Q: What does MS2 give for ordered MgTe0.5S0.5 (P-4m2) (remark: doubtful: it includes the strain energy of another functional's geometry)?
A: The mixing enthalpy with respect to F-43m MgTe and F-43m MgS is 54.16 meV/atom.